The (0001) surface of Sr3MnN3 [P63/m] (13.0 Å film) was studied in DFT-PBEsol, where its mean distance to the nearest neighbour equals 2.091 Å, its distance between the film's outermost nuclei equals 10.35 Å and its shortest distance between two atoms equals 1.679 Å. The point defect Cd_Zn (next to 8 Sc and 6 Zn) in tetragonal intermetallic Sc₅FeZn₄ [#123] (1 in every 16 substituted) was studied in OFR2 (remark: doubtful: it includes the strain energy of another functional's geometry), where its substitution energy equals 0.34 eV. The neutral point defect V_Al (site 1 of 3) in monoclinic In₂Al₃P₅ (indium aluminum phosphide) [#8] (30-atom cell, chemical potentials of the pure elements) was studied in DFT (LDA) (remark: doubtful: it includes the strain energy of another functional's geometry), where its defect formation energy equals 4.09 eV. trigonal WHfTiS₆ (tungsten hafnium titanium sulfide) [#149] was studied in DFT-PBEsol, where its energy of formation equals -1.02 eV/atom. Within TM, Sb substituting for Te (site 7 of 8) in Hg10SSeTe8 [P1] (1 in 16) (remark: doubtful: it includes the strain energy of another functional's geometry) is found to have a substitution energy of 0.85 eV. The point defect Te_Sb (site 3 of 3) in triclinic Ga₆PAs₂Sb₃ [#1] (1 in every 6 substituted) was studied in hybrid DFT (HSE06), where its calculated widest gap near the Fermi level equals 0.383 eV and its calculated gap between filled and empty levels equals 0.000 eV. Within HSE12s, the (0 1 0) surface of monoclinic Fe₉Ge (iron germanide) [#12] (thickness t = 4.0 Å) (remark: doubtful: it includes the strain energy of another functional's geometry) is found to have a surface energy of 1.53 J/m2. Within DFT (r2SCAN), the (112̄0) surface of rhombohedral Hg₃CdSe₂Te₂ [#160] (thickness t = 11.2 Å) is found to have an electron affinity of 4.55 eV. Within DFT (LDA), the point defect As_Si (site 7 of 10) in orthorhombic SnGeSi₁₀ [#25] (1 in every 20 substituted) (remark: doubtful: it includes the strain energy of another functional's geometry) is found to have a substitution energy of 0.38 eV. V substituting for Sn in Cu2ZnSnS4 [Pmn21] (1 in 4) was studied in hybrid DFT (HSE06), where its calculated widest gap near the Fermi level equals 1.207 eV, its calculated gap between filled and empty levels equals 1.207 eV, its net spin moment of the cell equals 1 μB and its largest spin moment on one atom equals 1.137 μB. Ru substituting for Sn in kesterite Cu2ZnSnSe4 [I-4] (1 in 4) was studied in B1WC, where its calculated widest gap near the Fermi level equals 1.052 eV and its calculated gap between filled and empty levels equals 1.052 eV. Measurements on undoped Cu2ZnSnSe4 (I-4) find a band gap of 1.05 eV (single crystal, electrolyte electroreflectance). Within hybrid DFT (HSE06), Sn2Pb19S15Se6 [Cm] (far pair) is found to have a calculated widest gap near the Fermi level of 0.531 eV and a calculated gap between filled and empty levels of 0.531 eV. Within DFT-PBEsol, the point defect Cd_Mg (site 1 of 5) in hexagonal intermetallic Mg₁₅Y [#187] (1 in every 45 substituted) is found to have a density of states within about 0.4 eV of the Fermi level of 0.478 states/eV per atom. The neutral point defect V_Ga (7-fold site) in cubic intermetallic Ni₃Ga₇ [#229] (40-atom supercell) was studied in SOGGA, where its density of states within about 0.4 eV of the Fermi level equals 0.320 states/eV per atom. Within HISS, the (11-20) surface of SrRhF6 [R-3m] (3.6 Å film) is found to have a net moment of 0.12 μB/atom. The (112̄0) surface of rhombohedral Nb₂Ti₂C₃N [#166] (thickness t = 4.6 Å) was studied in r2SCAN+SOC, where its density of states within about 0.2 eV of the Fermi level equals 0.466 states/eV per atom. A neutral Ir-on-Zn antisite in ZnIrF6 [R-3] (32-atom cell) was studied in DFT (r2SCAN), where its net spin moment of the cell equals 2.998 μB and its largest spin moment on one atom equals 0.580 μB. The point defect Mn_Co (site 1 of 2) in C14 Co₂Ta (1 in every 24 substituted) was studied in DFT-PBEsol, where its density of states within about 0.4 eV of the Fermi level equals 1.364 states/eV per atom, its spin polarisation near the Fermi level equals -1.46 %, its net spin moment of the cell equals 2.917 μB and its largest spin moment on one atom equals 0.870 μB. The (101) surface of Fr2PoCl4Br2 [I4/mmm] (12.4 Å film) was studied in HSE12, where its electron affinity equals 2.89 eV. Within hybrid DFT (HSE06), the neutral point defect Sbᵢ in trigonal Al₃Ga₃As₄Sb₂ [#156] (48-atom cell, chemical potentials of the pure elements) (remark: doubtful: it includes the strain energy of another functional's geometry) is found to have a defect formation energy of 4.71 eV. Within v2-sregTM, tetragonal intermetallic Rh₆CoNiAl₈ [#139] is found to have a reflectance at 589 nm of 46.37 %, an extinction coefficient at 589 nm of 2.536, a refractive index at 193 nm of 2.184 and an extinction coefficient at 193 nm of 1.781. Within DFT (r2SCAN), monoclinic Sc₆Te₃SeS₂ [#12] is found to have a lattice constant a of 6.787 Å, a lattice constant b of 11.77 Å, a lattice constant c of 6.930 Å, a density of 5.051 g/cm³, a mean distance to the nearest neighbour of 2.671 Å and a β of the conventional cell of 109.0 °. The (11-20) surface of In3GaTe4 [R-3m] (8.6 Å film) was studied in hybrid DFT (HSE06), where its density of states within about 0.2 eV of the Fermi level equals 0.261 states/eV per atom. tetragonal La₂NiAl₄Ge₂ (lanthanum nickel aluminum germanide) [#139] was studied in DFT (r2SCAN), where its density of states within about 0.4 eV of the Fermi level equals 0.433 states/eV per atom.